Calculated properties

With DFT-r2SCAN, we obtain for Zn2SnGe2O8 in C2/m, no. 12 a mean distance from Ge to its 6 nearest neighbours of 1.916 Å and a mean distance from Sn to its 6 nearest neighbours of 2.054 Å.

With DFT-r2SCAN, we obtain for PbGe3Sn2S2Se4 in Amm2, no. 38 a mean distance from Ge to its 6 nearest neighbours of 2.907 Å.